At the r²SCAN+U level, ScMnSr2O6 (No. 225) shows an unscreened free-carrier plasma energy ħω_p of 2.16 eV, a lowest plasmon energy of 1.18 eV, a width of the transparent window on the high-energy side of the plasmon of 2.18 eV, a solar absorptivity of the opaque material of 77 %, a daylight transmittance of a 10 nm film of 96 % and an average imaginary part of the interband relative permittivity (800–2500 nm) of 1.0.

According to DFT (r2SCAN), the 99Ru Mössbauer spectrum of TlRuP2O8 (No. 148) has a δ(Ru) relative to metallic Ru of -0.01 mm/s, a ruthenium nuclear quadrupole coupling e²Qq of -0.11 mm/s, a Vzz at the Ru nucleus of -1.48 ×10²¹ V/m² and an EFG asymmetry (Ru) of 0.44.

According to r²SCAN+rVV10, ordered MoTe0.5Se1.5 (No. 156) has a Bader partial charge averaged over Mo sites of 0.97 e, a Bader partial charge averaged over Te sites of -0.29 e and a Bader partial charge averaged over Se sites of -0.55 e.

At the DFT (r2SCAN) level, V4TaHf (No. 216) shows a number of electrons in occupied 5d states per Hf atom of 3.1, a barycentre of the filled part of the Hf 5d band referenced to the Fermi energy of -1.31 eV, a number of electrons in occupied 5d states per Ta atom of 4.0, a barycentre of the filled part of the Ta 5d band referenced to the Fermi energy of -1.27 eV, a number of electrons in occupied 3d states per V atom of 4.0 and a barycentre of the filled part of the V 3d band referenced to the Fermi energy of -1.10 eV.

At the r²SCAN+rVV10 level, CaGeBr4 (C2/m) shows a b-axis electron effective mass of 0.26 m₀, an electron effective mass along a direction 4° from [10−1] of 0.81 m₀ and an effective mass of electrons at an angle of 23° to the normal of the ab plane of 1.9 m₀.

According to r²SCAN+rVV10, Pb5Te4S (R-3m) has a hole effective mass in the ab plane of 0.13 m₀ and a hole eff. mass (c direction) of 0.44 m₀.

According to DFT (r2SCAN), Cu2PdMg2 (No. 166) has a density of states at the Fermi level of 0.26 per eV per atom.

According to DFT (r2SCAN), Ba2SrBiO6 (R-3) has a V/N of 17.3 Å³/atom.

At the DFT (r2SCAN) level, SnAl4Au3Ac2 (No. 115) shows an average imaginary part of the interband relative permittivity (800–2500 nm) of 29.

According to DFT (r2SCAN), Zn3Pt12Ge (No. 123) has a Pt 5d contribution to N(EF) in states per eV per Pt atom of 0.88, a Zn 3d contribution to N(EF) in states per eV per Zn atom of 0.017, a Ge 4s contribution to N(EF) in states per eV per Ge atom of 0.093 and a Ge 4p contribution to N(EF) in states per eV per Ge atom of 0.17.

At the DFT (r2SCAN) level, Cu8Sr16O23 (No. 2) shows a ΔHf of -2.31 eV atom⁻¹.

According to DFT (r2SCAN), Pu3AcK4O12 (No. 139) has a V/N of 16.6 Å³/atom.

At the DFT (r2SCAN) level, Sn3In2Mg4 (No. 2) shows an elastic stiffness constant C44 of 12.4 GPa, an elastic stiffness constant C55 of 18.6 GPa, an elastic stiffness constant C66 of 18.0 GPa, an elastic stiffness constant C14 of -0.2 GPa, an elastic stiffness constant C15 of -0.6 GPa and an elastic stiffness constant C16 of -0.4 GPa.

At the r²SCAN+rVV10 level, Ag2Rb2GeSe4 (No. 70) shows a V/N of 28.6 Å³/atom.

According to r²SCAN+U shifted to the HSE06 gap, Na2NiSe2O8 (No. 2) has a zero-frequency electronic refractive index of 1.69, a high-frequency relative permittivity of 2.85, an index of refraction at 589 nm of 1.71, a Δn(λ → ∞) of 0.109, a birefringence value (Δn) at λ = 589 nm of 0.115 and an Abbe coefficient of 46.

According to hybrid DFT (HSE06), PaTl2NaTe4 (No. 10) has a computed band gap of 0.98 eV.